We ran PET-OMAD-S (machine-learned potential) on In3AgAs2Se2 (space group P-4m2, #115) and found that its VRH shear modulus G is 19.15 GPa, its VRH-averaged elastic modulus E is 51.20 GPa, its c11 is 84.47 GPa, its c12 is 29.45 GPa, its c13 is 44.01 GPa and its c33 is 66.62 GPa.
We ran PBEsol on SnThTl2S4 (space group P2/m, #10) and found that its VRH shear modulus G is 22.64 GPa, its VRH-averaged elastic modulus E is 58.25 GPa, its Poisson's ratio (Hill) is 0.286, its longitudinal wave speed cL in a polycrystal is 3.327 km/s and its polycrystalline transverse sound velocity is 1.820 km/s.
We ran PET-OMat-S (machine-learned potential) on Ga2Ir2YMg (space group P-3m1, #164) and found that its VRH shear modulus G is 44.99 GPa, its VRH-averaged elastic modulus E is 118.2 GPa, its c11 is 222.3 GPa, its c12 is 118.6 GPa, its c13 is 63.81 GPa and its c33 is 107.5 GPa.
When CuBaAs (space group P-6m2, #187) is calculated with PET-OMAD-S (machine-learned potential), the VRH shear modulus G is 30.98 GPa, the VRH-averaged elastic modulus E is 78.18 GPa, the c11 is 110.1 GPa, the c12 is 37.10 GPa, the c13 is 29.66 GPa and the c33 is 84.64 GPa.